First-principles data

According to GW (G₀W₀@r²SCAN), kotoite (Mg3(BO3)2) has a calculated band gap of 8.93 eV.
At the r2SCAN level, Au2BiP2 [Cmcm] shows a calculated band gap of 0.00 eV.
According to PBEsol, LiAu3 [I4/mmm] has a calculated band gap of 0.00 eV.
According to HSE06, PbSn2Cl6 [P212121] has a calculated band gap of 4.02 eV.
According to r²SCAN+rVV10, Rb2ZrTe2Se [Cmc21] has a calculated band gap of 1.41 eV.
At the an optimally tuned hybrid level, Si2ON2 [Cmc21] shows a calculated band gap of 7.96 eV.
At the HSE06 level, AgMgVO4 [Pnma] shows a calculated band gap of 3.82 eV.
According to HSE06, BeGeO3 [Cc] has a calculated band gap of 5.65 eV.
At the HSE06 level, Sm6Mn3Sb4O6 [Immm] (remark: 4f levels left out) shows a calculated band gap of 0.00 eV.
According to HSE06, Rb3CrN3 [Cmcm] has a calculated band gap of 0.56 eV.
According to HSE06, PbGe2Se3 [Ama2] has a calculated band gap of 0.86 eV.
According to HSE06, Ac2MgSi3O10 [P-1] has a calculated band gap of 6.20 eV.
At the HSE06 level, SrSnN2 [R-3m] shows a calculated band gap of 2.29 eV.
According to GW (G₀W₀@r²SCAN), CsSb(CO3)F2 [P1] has a calculated band gap of 7.21 eV.
According to HSE06, FeAs2 [Pnnm] has a calculated band gap of 1.31 eV. In the lab, it shows a band gap of 0.2 eV (marcasite/loellingite type, 300 to 550 K, thermal gap, from slope Eg/2kT, resistivity vs temperature).
According to HSE06, CsSbO(OH)4 [I222] has a calculated band gap of 4.99 eV.